Simulation summary

When ZnAuLa₂ (Fm3̄m) is calculated with r2SCAN meta-GGA, the interband contribution to ε_2 at 0.5 eV is 39, the interband contribution to ε_2 at 0.75 eV is 31, the interband contribution to ε_2 at 1 eV is 26, the interband contribution to ε_2 at 1.25 eV is 28, the interband contribution to ε_2 at 1.5 eV is 19 and the interband contribution to ε_2 at 2 eV is 18.